{"compound": "a free-standing (010) film of 6 cation layers cut from polar orthorhombic (Pca21) HfO2", "system": "polar axis c, with 1 NH3 taken up on each face per 26 Å² cell", "method": "HSE06 on r2SCAN+rVV10 geometries", "remark": "not checked against measurements; the bare film is only metastable", "ΔE_ads per NH3 vs. the bare slab (exothermic if negative) [eV]": -1.436}
{"compound": "free-standing (001) slab of polar orthorhombic (Pca21) ZrO2 with 8 cation layers", "system": "polar axis c, with 1 × (F⁻ added on the positive face and O replaced by F on the negative face) per 27 Å² cell", "method": "HSE06 on r2SCAN+rVV10 geometries", "remark": "not checked against measurements; rough, as the bare film leaves this phase", "reaction energy per pair of surface charges added to the bare film, consuming HF and releasing H2O (negative = favorable) [eV]": -0.886}